DFT results

- manganese bismuth antimonide Mn2BiSb (space group P-6m2, hexagonal): PBE magnetisation μ0M in PBE 0.89 T